Simulation summary

Formula; Space group; System; Theory; Result
tetragonal Y3PSb2 (100); I4/mmm; 8.4 Å film; r2SCAN; computed band gap Eg 0.00 eV
Zr5NbC6; C2/m; -; HSE06; mean density of states in a window of roughly ±0.4 eV centred on EF 0.160 states/eV per atom
Ba4Au3; R-3m; (0001) surface, 9.1 Å film; PBEsol+SOC; mean density of states in a window of roughly ±0.2 eV centred on EF 1.097 states/eV per atom
monoclinic Al2InSb3 (100); C2; 20.0 Å film; r2SCAN; electron affinity χ 3.93 eV